With r2SCAN, we obtain for hexagonal Pr7Ni3 (P63mc) a ΔHf of -0.15 eV atom⁻¹.
Calculations on orthorhombic Sc2Nb3Si4 (Cmcm) with r2SCAN yield a ΔHf of -0.70 eV atom⁻¹.